{"formula": "α-Al2O3", "sg": "R-3c, rhombohedral", "case": "arsenic incorporated on the oxygen sublattice (As_O), charge 0, spin 1/2, about C2 symmetry, nucleus: Al with 6 O at 1.86 to 1.97 Å, 4.72 Å from the atom with the most spin, mean of 2 alike", "xc": "PBEsol on HSE06 geometries", "²⁷Al C_Q [MHz]": 1.79, "N↑ − N↓ in the atom's Voronoi cell [electrons]": 0.007}
{"formula": "Al1 N1", "case": "oxygen–vacancy defect pair (O_N–Vac_N), charge -1, spin 1/2, about Cs symmetry, nucleus: Al with 4 N at 1.86 to 1.90 Å, 5.2 Å from the atom with the most spin, mean of 2 alike", "xc": "r2SCAN on HSE06 geometries", "remark": "the sign means little, as η is near 1", "²⁷Al C_Q [MHz]": 2.33}